Computed values

| Formula | System | Theory | Mean length of its Br–Hf bonds with the surface prior to the kick [Å] | net atomic charge from Bader analysis of the Br atom about to be kicked [e] | pre-recoil average Bader net charge of the hafnium atoms bonded to it [e] |
|---|---|---|---|---|---|
| hydroxylated monoclinic HfO2(-111), with 2.3 terminal OH and 2.3 bridging OH per nm², then modified (OH replaced by Br: 3.1 per nm²) | recoil ejection of Br from the surface, kick along the outward normal to the Br atom, which has 2 Br-Hf bonds to the surface and lies 0.29 Å below the highest atom, 1.31 nm² cell at 0 K | DFT-r2SCAN | 2.75 | -0.63 | 2.58 |